1. intermetallic CoCu3Al6 (P3m1), -1.5% strain along [1-100], no Poisson relaxation: r²SCAN avg. NN distance r_NN 2.408 Å, shortest center-to-vertex distance in the Co coordination polyhedron 2.362 Å, maximum first-shell Co–neighbour separation r_max 2.754 Å
2. chromium nickel antimonide CrNi6Sb (P4/mmm), +1.6% strain along [110], no Poisson relaxation: GGA-PBEsol avg. NN distance r_NN 2.488 Å, shortest center-to-vertex distance in the Sb coordination polyhedron 2.546 Å, maximum first-shell Sb–neighbour separation r_max 2.625 Å
3. Ti10ON (P-1), +2% strain along [001], no Poisson relaxation: r²SCAN avg. NN distance r_NN 2.073 Å, shortest center-to-vertex distance in the Ti coordination polyhedron 2.060 Å, maximum first-shell Ti–neighbour separation r_max 2.112 Å
4. C10H10O2S2 (C2/c), +1.5% biaxial strain in the (010) plane, other dimensions held: HSE06+D3 avg. NN distance r_NN 1.181 Å, shortest center-to-vertex distance in the O coordination polyhedron 1.353 Å, maximum first-shell O–neighbour separation r_max 1.421 Å
5. La4SiGeBr4 (P2/m), +1.2% shear strain between [100] and [010]: HSE06+D3 avg. NN distance r_NN 3.061 Å, shortest center-to-vertex distance in the La coordination polyhedron 3.043 Å, maximum first-shell La–neighbour separation r_max 3.095 Å
6. TaAsSe (Immm), with the lattice vectors of TaAsTe: r²SCAN avg. NN distance r_NN 2.718 Å, ⟨d⟩ from the Se site to its 4 NNs 2.877 Å
7. Zr2MoSi2 (P4/mbm), +3.6% shear strain between [110] and [001]: r²SCAN avg. NN distance r_NN 2.555 Å, shortest center-to-vertex distance in the Si coordination polyhedron 2.417 Å, maximum first-shell Si–neighbour separation r_max 2.837 Å
8. zinc mercury sulfide Zn5HgS6 (P1), with the lattice vectors of Zn5HgSe6: r²SCAN avg. NN distance r_NN 2.359 Å, mean first-shell distance at the S site 2.409 Å
9. elpasolite Cs2NaYBr6 (Fm-3m), +1.6% biaxial strain in the (001) plane, other dimensions held: GGA-PBEsol avg. NN distance r_NN 3.020 Å, shortest center-to-vertex distance in the Cs coordination polyhedron 4.000 Å, maximum first-shell Cs–neighbour separation r_max 4.031 Å
10. intermetallic MnCuZn6 (P4/mmm), +3% biaxial strain parallel to (001), zero out-of-plane strain: GGA-PBEsol avg. NN distance r_NN 2.649 Å, shortest center-to-vertex distance in the Zn coordination polyhedron 2.641 Å, maximum first-shell Zn–neighbour separation r_max 2.826 Å
11. CBr3F3Ge (C2/m), on the lattice of CCl3F3Ge: HSE06+D3 avg. NN distance r_NN 1.770 Å, mean first-shell distance at the Br site 2.260 Å
12. cubic PbVO3 (Pm-3m), with the lattice vectors of BaVO3: r²SCAN avg. NN distance r_NN 2.132 Å, ⟨d⟩ from the Pb site to its 12 NNs 2.785 Å
13. Hf4CN3 (C2/c), [010]–[100] shear strain: +3%: r²SCAN avg. NN distance r_NN 2.244 Å, shortest center-to-vertex distance in the N coordination polyhedron 2.246 Å, maximum first-shell N–neighbour separation r_max 2.323 Å
14. mercury cadmium telluride Hg2CdTe3 (P-3m1), with the lattice vectors of Hg2ZnTe3: r²SCAN avg. NN distance r_NN 2.974 Å, ⟨d⟩ from the Cd site to its 6 NNs 2.969 Å
15. tetragonal GeO2, +1% strain along [100], no Poisson relaxation: GGA-PBEsol avg. NN distance r_NN 1.888 Å, shortest center-to-vertex distance in the O coordination polyhedron 1.888 Å, maximum first-shell O–neighbour separation r_max 1.929 Å
16. intermetallic MgZn2 (C2/c), +1.5% biaxial strain parallel to (001), zero out-of-plane strain: r²SCAN avg. NN distance r_NN 2.729 Å, shortest center-to-vertex distance in the Zn coordination polyhedron 2.688 Å, maximum first-shell Zn–neighbour separation r_max 3.188 Å
17. cerium iridium phosphide CeIr2P2 (I4/mmm), with the lattice vectors of CeNi2P2: GGA-PBEsol avg. NN distance r_NN 2.351 Å, ⟨d⟩ from the Ir site to its 4 NNs 2.346 Å
18. platinum cobalt nickel germanide Pt2CoNiGe2 (P-4m2), with the lattice vectors of Pt2NiPdGe2: GGA-PBEsol avg. NN distance r_NN 2.429 Å, ⟨d⟩ from the Co site to its 12 NNs 2.647 Å
19. scandium aluminum indium sulfide Sc2AlInS6 (Cm), with the lattice vectors of Sc2AlInSe6: rev-vdW-DF2 avg. NN distance r_NN 2.500 Å, mean first-shell distance at the S site 2.648 Å
20. beta-Mn2V2O7 (C2/m), -2.4% biaxial strain parallel to (001), zero out-of-plane strain: HSE avg. NN distance r_NN 1.759 Å, shortest center-to-vertex distance in the Mn coordination polyhedron 2.067 Å, maximum first-shell Mn–neighbour separation r_max 2.264 Å
21. Co4IrPtNi2Al8 (Fmm2), with the lattice vectors of Ru4IrPtNi2Al8: r²SCAN avg. NN distance r_NN 2.522 Å, mean first-shell distance at the Co site 2.658 Å
22. Pb2ZrSnO6 (Pmm2), +2% biaxial strain in the (001) plane, other dimensions held: HSE avg. NN distance r_NN 2.112 Å, shortest center-to-vertex distance in the Sn coordination polyhedron 2.029 Å, maximum first-shell Sn–neighbour separation r_max 2.134 Å
23. intermetallic Ta2Fe3Ni4 (C2/m), with the lattice vectors of V2Fe3Ni4: GGA-PBEsol avg. NN distance r_NN 2.412 Å, ⟨d⟩ from the Ta site to its 12 NNs 2.503 Å
24. intermetallic Ru4CuAl5 (P4/mmm), +3% strain along [100], no Poisson relaxation: r²SCAN avg. NN distance r_NN 2.579 Å, shortest center-to-vertex distance in the Cu coordination polyhedron 2.645 Å, maximum first-shell Cu–neighbour separation r_max 3.105 Å
25. zirconium niobium iodide ZrNbI6 (P-31m), with the lattice vectors of ZrVI6: r2SCAN+D3(BJ) (remark: doubtful: the cells may be in different spin or electronic states, so their differences needn't come from the stated change) avg. NN distance r_NN 2.867 Å, ⟨d⟩ from the Nb site to its 6 NNs 2.862 Å
26. silver indium selenide AgInSe2 (R-3m), [0001]–[11-20] shear strain: +1.2%: r²SCAN avg. NN distance r_NN 2.775 Å, shortest center-to-vertex distance in the In coordination polyhedron 2.764 Å, maximum first-shell In–neighbour separation r_max 2.821 Å
27. tantalum cobalt boride Ta2CoB2 (Immm), with the lattice vectors of Mo2CoB2: r²SCAN avg. NN distance r_NN 2.097 Å, ⟨d⟩ from the Ta site to its 15 NNs 2.614 Å
28. CaBr2 (R-3m), on the lattice of SrBr2: r2SCAN+rVV10 avg. NN distance r_NN 2.991 Å, ⟨d⟩ from the Ca site to its 6 NNs 2.993 Å
29. RbIBr2 (R-3m), +2.4% strain along [0001], no Poisson relaxation: HSE avg. NN distance r_NN 2.923 Å, shortest center-to-vertex distance in the I coordination polyhedron 2.712 Å, maximum first-shell I–neighbour separation r_max 2.712 Å
30. Y4HfZr3O14 (R-3m), +3% biaxial strain in the (0001) plane, other dimensions held: r²SCAN avg. NN distance r_NN 2.156 Å, shortest center-to-vertex distance in the O coordination polyhedron 2.082 Å, maximum first-shell O–neighbour separation r_max 2.323 Å
31. rubidium magnesium arsenide RbMg4As3 (P4/mmm), with the lattice vectors of RbMg4Sb3: HSE avg. NN distance r_NN 2.905 Å, mean first-shell distance at the As site 2.786 Å
32. Hf2S3Te (C2/m), +2% strain along [010], no Poisson relaxation: r2SCAN+D3(BJ) avg. NN distance r_NN 2.587 Å, shortest center-to-vertex distance in the Hf coordination polyhedron 2.522 Å, maximum first-shell Hf–neighbour separation r_max 2.566 Å